Relaxed structures from a DFT study of the reaction PH2C(CH3)3(g) → PHC(CH3)3* + H* (dissociative adsorption; PHC(CH3)3 goes to the Ga atom and H to the As atom) at two bonded surface atoms (bare Ga and bare As) on clean GaAs(110)

They can include metastable forms and reference structures, such as a clean host or a free molecule. Learned potentials proposed many of the starting structures, and made any amorphous part.

A slab (As30C4Ga30H23P), relaxed in r2SCAN+rVV10 with the first 24 atoms held:
88
Lattice="11.9806 0 0 0 11.2954 0 0 0 27.5" pbc="T T F"
H 0 0.529 6.033
H 3.994 0.529 6.033
H 7.987 0.529 6.033
H 1.997 3.73 6
H 5.99 3.73 6
H 9.984 3.73 6
H 0 6.176 6.033
H 3.994 6.176 6.033
H 7.987 6.176 6.033
H 1.997 9.378 6
H 5.99 9.378 6
H 9.984 9.378 6
As 0 1.412 7.282
As 3.994 1.412 7.282
As 7.987 1.412 7.282
Ga 1.997 2.824 7.282
Ga 5.99 2.824 7.282
Ga 9.984 2.824 7.282
As 0 7.06 7.282
As 3.994 7.06 7.282
As 7.987 7.06 7.282
Ga 1.997 8.472 7.282
Ga 5.99 8.472 7.282
Ga 9.984 8.472 7.282
Ga 0 5.57 9.239
Ga 3.998 5.569 9.238
Ga 7.982 5.571 9.241
Ga 0 11.222 9.243
Ga 3.993 11.225 9.245
Ga 7.988 11.223 9.242
As 1.998 4.162 9.293
As 5.99 4.154 9.298
As 9.983 4.163 9.292
As 1.997 9.809 9.291
As 5.99 9.811 9.29
As 9.984 9.808 9.291
As 0.001 1.323 11.265
As 3.994 1.32 11.27
As 7.988 1.322 11.262
Ga 2 2.743 11.264
Ga 5.99 2.741 11.278
Ga 9.983 2.743 11.262
As 0 6.955 11.267
As 3.995 6.961 11.263
As 7.985 6.959 11.268
Ga 1.995 8.378 11.252
Ga 5.99 8.386 11.255
Ga 9.985 8.377 11.253
As 2 9.823 13.235
As 5.989 9.838 13.238
As 9.979 9.829 13.232
As 5.99 4.138 13.278
As 2.005 4.167 13.272
As 9.979 4.17 13.267
Ga 0.003 5.581 13.33
Ga 4.015 5.58 13.318
Ga 7.967 5.579 13.327
Ga 0.001 11.235 13.317
Ga 3.991 11.255 13.337
Ga 7.984 11.258 13.325
Ga 2.007 2.32 14.832
Ga 9.983 2.323 14.822
Ga 1.984 8.003 14.802
Ga 5.994 8.016 14.801
Ga 10.006 8.013 14.8
Ga 5.988 2.512 15.102
As 0.001 1.138 15.48
As 3.994 1.127 15.484
As 7.989 1.136 15.467
As 0.002 6.805 15.486
As 3.992 6.83 15.46
As 8.002 6.84 15.464
H 6.216 5.256 17.006
P 5.808 3.912 17.121
H 4.456 4.083 17.481
H 8.487 2.829 17.762
H 6.533 1.261 18.209
H 8.419 4.522 18.288
C 8.119 3.502 18.539
C 6.603 3.383 18.712
C 6.198 1.936 18.999
H 5.116 1.833 19.104
H 8.606 3.224 19.477
H 6.394 5.35 19.634
C 6.125 4.31 19.831
H 6.661 1.615 19.936
H 5.044 4.252 19.969
H 6.602 4.011 20.769

A slab (As30C4Ga30H23P), relaxed in r2SCAN+rVV10 with the first 24 atoms held:
88
Lattice="11.9806 0 0 0 11.2954 0 0 0 27.5" pbc="T T F"
H 0 0.529 6.033
H 3.994 0.529 6.033
H 7.987 0.529 6.033
H 1.997 3.73 6
H 5.99 3.73 6
H 9.984 3.73 6
H 0 6.176 6.033
H 3.994 6.176 6.033
H 7.987 6.176 6.033
H 1.997 9.378 6
H 5.99 9.378 6
H 9.984 9.378 6
As 0 1.412 7.282
As 3.994 1.412 7.282
As 7.987 1.412 7.282
Ga 1.997 2.824 7.282
Ga 5.99 2.824 7.282
Ga 9.984 2.824 7.282
As 0 7.06 7.282
As 3.994 7.06 7.282
As 7.987 7.06 7.282
Ga 1.997 8.472 7.282
Ga 5.99 8.472 7.282
Ga 9.984 8.472 7.282
Ga 0 5.57 9.239
Ga 3.999 5.571 9.241
Ga 7.983 5.57 9.239
Ga 0 11.222 9.243
Ga 3.993 11.223 9.243
Ga 7.988 11.224 9.245
As 1.998 4.162 9.292
As 5.991 4.154 9.298
As 9.983 4.162 9.293
As 1.997 9.808 9.292
As 5.99 9.811 9.29
As 9.984 9.809 9.29
As -0.001 1.322 11.266
As 3.993 1.321 11.263
As 7.987 1.318 11.269
Ga 1.998 2.742 11.261
Ga 5.991 2.74 11.276
Ga 9.981 2.742 11.264
As 0.001 6.956 11.266
As 3.996 6.96 11.269
As 7.986 6.962 11.262
Ga 1.997 8.379 11.255
Ga 5.99 8.387 11.256
Ga 9.987 8.378 11.251
As 2.003 9.828 13.236
As 5.99 9.837 13.241
As 9.982 9.822 13.234
As 5.993 4.139 13.274
As 2.002 4.171 13.265
As 9.976 4.166 13.271
Ga 4.015 5.578 13.327
Ga 7.967 5.581 13.317
Ga 11.978 5.581 13.329
Ga 0.001 11.234 13.318
Ga 3.996 11.262 13.33
Ga 7.991 11.252 13.335
Ga 2 2.328 14.825
Ga 9.976 2.319 14.83
Ga 1.976 8.009 14.804
Ga 5.984 8.013 14.803
Ga 9.996 8.003 14.801
Ga 5.998 2.518 15.1
As 0.002 1.139 15.479
As 3.995 1.144 15.473
As 7.989 1.125 15.479
As 3.979 6.832 15.469
As 7.989 6.829 15.459
As 11.977 6.803 15.485
P 6.224 3.908 17.118
H 5.777 5.244 17.055
H 7.589 4.106 17.412
H 3.598 2.814 17.834
H 5.56 1.212 18.153
H 3.682 4.465 18.478
C 3.999 3.432 18.64
C 5.523 3.317 18.73
C 5.948 1.862 18.94
H 7.035 1.757 18.963
H 3.559 3.083 19.578
H 5.784 5.249 19.71
H 5.553 1.509 19.897
H 7.142 4.135 19.941
C 6.056 4.202 19.857
H 5.622 3.872 20.806

A slab (As30C4Ga30H23P), relaxed in r2SCAN+rVV10 with the first 24 atoms held:
88
Lattice="11.9806 0 0 0 11.2954 0 0 0 27.5" pbc="T T F"
H 0 0.529 6.033
H 3.994 0.529 6.033
H 7.987 0.529 6.033
H 1.997 3.73 6
H 5.99 3.73 6
H 9.984 3.73 6
H 0 6.176 6.033
H 3.994 6.176 6.033
H 7.987 6.176 6.033
H 1.997 9.378 6
H 5.99 9.378 6
H 9.984 9.378 6
As 0 1.412 7.282
As 3.994 1.412 7.282
As 7.987 1.412 7.282
Ga 1.997 2.824 7.282
Ga 5.99 2.824 7.282
Ga 9.984 2.824 7.282
As 0 7.06 7.282
As 3.994 7.06 7.282
As 7.987 7.06 7.282
Ga 1.997 8.472 7.282
Ga 5.99 8.472 7.282
Ga 9.984 8.472 7.282
Ga 3.999 5.57 9.241
Ga 7.982 5.568 9.236
Ga 11.979 5.57 9.239
Ga 0.001 11.222 9.243
Ga 3.993 11.223 9.24
Ga 7.986 11.225 9.246
As 1.998 4.165 9.291
As 5.991 4.152 9.303
As 9.983 4.16 9.293
As 1.997 9.808 9.292
As 5.99 9.811 9.29
As 9.984 9.811 9.29
As 0.004 1.321 11.266
As 3.993 1.324 11.258
As 7.987 1.321 11.271
Ga 1.999 2.746 11.26
Ga 5.992 2.743 11.29
Ga 9.984 2.739 11.265
As 3.995 6.96 11.268
As 7.985 6.961 11.256
As 11.977 6.954 11.266
Ga 1.993 8.375 11.254
Ga 5.99 8.386 11.254
Ga 9.984 8.381 11.251
As 2 9.813 13.24
As 5.989 9.839 13.236
As 9.982 9.833 13.23
As 5.99 4.15 13.292
As 2.003 4.17 13.267
As 9.978 4.166 13.268
Ga 0 5.581 13.33
Ga 4.011 5.584 13.33
Ga 7.973 5.583 13.31
Ga 0.004 11.235 13.32
Ga 3.987 11.249 13.308
Ga 7.986 11.259 13.34
Ga 1.993 2.32 14.821
Ga 9.972 2.326 14.833
Ga 2 7.993 14.814
Ga 5.991 8.014 14.795
Ga 10.012 8.01 14.789
Ga 5.988 2.506 15.086
As 8.004 6.84 15.434
As 3.977 1.118 15.453
As 7.985 1.136 15.487
As 11.974 1.14 15.481
As 0.004 6.803 15.485
As 4.005 6.814 15.482
H 8.417 4.497 17.328
P 5.681 3.341 17.407
H 4.379 3.819 17.668
H 6.461 6.16 17.681
H 5.558 2.069 18.004
H 8.468 2.986 18.261
C 8.195 4.044 18.297
C 6.724 4.235 18.674
C 6.339 5.713 18.668
H 8.825 4.531 19.047
H 5.306 5.858 18.989
H 6.993 6.254 19.359
H 6.745 2.58 20.097
C 6.444 3.627 20.05
H 5.388 3.697 20.316
H 7.016 4.177 20.803
